Within PBEsol, a (110)-oriented surface of MnRh<sub>2</sub>Ga (Fm-3m, No. 225) (6.3 Å slab) is found to have a net magnetic moment of 1.0 μB per atom.

The (110) surface of NbNiAl2 (P4/mmm) (6.0 Å film) was studied in PET-OMat-S (machine-learned potential), where its surface energy equals 1.8 J/m².

Within HSE06, a Pb-on-Sn substitution in Ba<sub>3</sub>MnSn<sub>2</sub>O<sub>9</sub> (P-3m1, No. 164) (1 in every 4 substituted) (remark: doubtful: it includes the strain energy of another functional's geometry) is found to have a substitution energy of 2.9 eV.

A K-on-Rb substitution in Rb<sub>2</sub>NiCl<sub>5</sub> (I4mm, No. 107) (1 in every 8 substituted) was studied in r2SCANh, where its calculated widest gap near the Fermi level equals 1.401 eV, its calculated gap between filled and empty levels equals 1.401 eV, its net spin moment of the cell equals 4 μB and its largest spin moment on one atom equals 0.968 μB.

Within HISS, a sheet of LaBrI2 is found to have an electron affinity of 3.3 eV.

A neutral Si antisite on the C site in SnSi<sub>4</sub>CGe<sub>4</sub> (I-4m2, No. 119) (50-atom cell, chemical potentials of the pure elements) was studied in vdW-DF2 (remark: doubtful: it includes the strain energy of another functional's geometry), where its formation energy equals -1.6 eV.

Sc<sub>2</sub>AlP<sub>3</sub> (C222, No. 21) was studied in r²SCAN, where its hole mass (harmonic mean over directions) equals 1.786 m_e.

Sc2CrH6 (Fm-3m) was studied in PBEsol, where its volume equals 8 Å³ per atom.

A (010)-oriented surface of MgIn<sub>2</sub> (Cm, No. 8) (8.4 Å slab) was studied in HSEsol (remark: doubtful), where its density of states within about 0.2 eV of the Fermi level equals 0.350 states/eV per atom.

An Au-on-Mg substitution (site 2 of 2) in Mg<sub>2</sub>CdZn<sub>3</sub>Te<sub>6</sub> (P1, No. 1) (1 in every 4 substituted) was studied in HSE06 (remark: doubtful: it includes the strain energy of another functional's geometry), where its substitution energy equals 2.7 eV.

CaPbOPo (P4/nmm) was studied in PET-MAD-S 1.6 (machine-learned potential), where its energy of mixing from Pb2OPo and Ca2OPo in the P4/nmm structure equals 138.6 meV/atom.

A sheet of HgPH3 (P21/m) (1 layer) was studied in vdW-DF-cx, where its ionization potential equals 6.0 eV.

Within HSE06, a neutral Rh-on-As antisite (5-fold site) in Ca2TiRh4As3 (P-4m2) (30-atom cell, from the pure elements) (remark: doubtful: it includes the strain energy of another functional's geometry) is found to have a formation energy of 2.6 eV.

Ti<sub>2</sub>NbNi<sub>3</sub>Cu<sub>3</sub>Al<sub>3</sub> (Imm2, No. 44) was studied in MACE-MPA-0 (machine-learned potential), where its transverse speed of sound in a polycrystal equals 2.963 km/s and its elastic Debye temperature equals 417.0 K.

A neutral U antisite on the Cu site in Ba<sub>2</sub>UCu<sub>2</sub>S<sub>5</sub> (C2/m, No. 12) (supercell size: 30 atoms) was studied in PBEsol, where its mean outward shift of the defect site's first shell of neighbours equals 0.195 Å and its largest shift of a host atom equals 0.358 Å.

The (111) surface of Ni2B (Fm-3m) (8.3 Å film) was studied in HSE06, where its work function equals 4.7 eV.

A neutral Ir vacancy (11-fold site) in Mg2Ta2Ir3 (R-3m) (28-atom cell, from the pure elements) was studied in SevenNet-0 (machine-learned potential), where its formation energy equals 2.8 eV.

Within r²SCAN, neutral N in an interstitial position in HfZrAsP (R3m, No. 160) (28-atom cell, chemical potentials of the pure elements) (remark: doubtful: two programs disagree under PBEsol) is found to have a formation energy of 0.6 eV.

Within r²SCAN, Pd<sub>4</sub>Cd<sub>4</sub>Bi (C2/m, No. 12) is found to have a volume of 18 Å³ per atom.

Within r2SCAN+SOC, Hf2Ru6C (Fm-3m) is found to have a density of states within about 0.4 eV of the Fermi level of 0.938 states/eV per atom.

Within WC, a (11-20)-oriented surface of MgCd<sub>2</sub>ZnS<sub>4</sub> (R3m, No. 160) (4.0 Å slab) is found to have a calculated band gap of 2.5 eV.

Within r2SCAN-L, Ge substituting for In in La2Sc2In2O (I4/mmm) (1 in 10) is found to have a density of states within about 0.4 eV of the Fermi level of 0.694 states/eV per atom.

Within v2-sregTM, Hf<sub>5</sub>Ga<sub>6</sub> (Cmmm, No. 65) is found to have a density of states within about 0.4 eV of the Fermi level of 0.474 states/eV per atom.

Within HSE06, a (100)-oriented surface of AgCd<sub>2</sub>GaS<sub>4</sub> (I-42m, No. 121) (11.5 Å slab) is found to have a calculated band gap of 2.2 eV. Experiment gives bulk AgCd2GaS4 (orthorhombic, Pmn21) an optical gap of 2.15 eV (300 K).